- ordered Cd<sub>0.2</sub>Zn<sub>0.8</sub>S (R3m, rhombohedral), (0001) biaxial strain, ε = +2.4%: PBEsol cell length a 3.935 Å, lattice parameter c 46.80 Å, calculated density 4.241 g cm⁻³, nearest-neighbor distance averaged over all atoms 2.345 Å, shortest Cd–neighbor distance in the first coordination shell 2.482 Å, longest Cd–neighbour distance in the first coordination sphere 2.519 Å
- In2Ga2AlAs5 (R3m), R3m order with 43% unlike pairs: PBEsol cell length a 4.125 Å, lattice parameter c 50.66 Å, calculated density 5.143 g cm⁻³, nearest-neighbor distance averaged over all atoms 2.487 Å
- ordered HfTa<sub>0.5</sub>Nb<sub>0.5</sub>N<sub>2</sub> (P-6m2, hexagonal): r2SCAN cell length a 3.032 Å, lattice parameter c 11.09 Å, calculated density 12.91 g cm⁻³, nearest-neighbor distance averaged over all atoms 2.221 Å
- NbWAl10 (P312), -1.5% biaxial strain in the (0001) plane: PBE cell length a 4.882 Å, lattice parameter c 9.041 Å, calculated density 4.863 g cm⁻³, nearest-neighbor distance averaged over all atoms 2.774 Å, shortest Nb–neighbor distance in the first coordination shell 2.804 Å, longest Nb–neighbour distance in the first coordination sphere 2.819 Å
- delta-WN (P-6m2, hexagonal), (11-20) biaxial strain, ε = -1%: PBEsol cell length a 2.831 Å, lattice parameter c 2.849 Å, calculated density 16.47 g cm⁻³, nearest-neighbor distance averaged over all atoms 2.167 Å, shortest W–neighbor distance in the first coordination shell 2.167 Å, longest W–neighbour distance in the first coordination sphere 2.177 Å; vs lab value: unstrained WN (delta, hexagonal, P-6m2): a = 2.893, c = 2.826 Å; unstrained WN (hexagonal, P-6m2): density 15940 kg/m³
- GeSi<sub>5</sub> (I-4m2, tetragonal), (001) biaxial strain, ε = -1.5%: PBE cell length a 3.846 Å, lattice parameter c 16.73 Å, calculated density 2.860 g cm⁻³, nearest-neighbor distance averaged over all atoms 2.368 Å, shortest Si–neighbor distance in the first coordination shell 2.360 Å, longest Si–neighbour distance in the first coordination sphere 2.401 Å
- SnHfS<sub>2</sub>Se<sub>2</sub>, nanosheet: PBE cell length a 3.719 Å, unit-cell parameter b 6.606 Å, nearest-neighbor distance averaged over all atoms 2.587 Å, thickness d from the bottommost to the topmost atom 3.087 Å, shortest S–neighbor distance in the first coordination shell 2.500 Å, longest S–neighbour distance in the first coordination sphere 2.824 Å
- ordered Mg<sub>0.5</sub>Cd<sub>0.5</sub>Te (P-4m2, tetragonal), -1.2% [001] uniaxial strain: PBEsol cell length a 4.605 Å, lattice parameter c 6.360 Å, calculated density 4.826 g cm⁻³, nearest-neighbor distance averaged over all atoms 2.790 Å, shortest Cd–neighbor distance in the first coordination shell 2.813 Å, longest Cd–neighbour distance in the first coordination sphere 2.813 Å
- ordered W<sub>0.5</sub>Mo<sub>0.5</sub>Te<sub>2</sub> (Pm, monoclinic), (001) biaxial strain, ε = -2%: PBE+D3(BJ) cell length a 6.177 Å, unit-cell parameter b 3.412 Å, lattice parameter c 13.87 Å, calculated density 9.005 g cm⁻³, nearest-neighbor distance averaged over all atoms 2.731 Å, shortest Mo–neighbor distance in the first coordination shell 2.695 Å
- Ni3Sn-type Mg<sub>0.75</sub>Cd<sub>0.25</sub>: PBE cell length a 6.312 Å, lattice parameter c 5.066 Å, calculated density 3.521 g cm⁻³, nearest-neighbor distance averaged over all atoms 3.112 Å; vs lab value: a = 6.273, c = 5.08 Å (hexagonal)
- ordered SnS<sub>0.5</sub>Se<sub>0.5</sub> (Pmn2<sub>1</sub>, orthorhombic), (010) biaxial strain, ε = -1%: rev-vdW-DF2 cell length a 4.069 Å, unit-cell parameter b 11.58 Å, lattice parameter c 4.371 Å, calculated density 5.618 g cm⁻³, nearest-neighbor distance averaged over all atoms 2.716 Å, shortest Sn–neighbor distance in the first coordination shell 2.641 Å
- Ge<sub>2</sub>Sc<sub>2</sub>Te<sub>5</sub> (P-3m1, trigonal): rVV10 cell length a 4.234 Å, lattice parameter c 17.25 Å, calculated density 5.414 g cm⁻³, nearest-neighbor distance averaged over all atoms 2.957 Å, shortest Ge–neighbor distance in the first coordination shell 3.015 Å, longest Ge–neighbour distance in the first coordination sphere 3.044 Å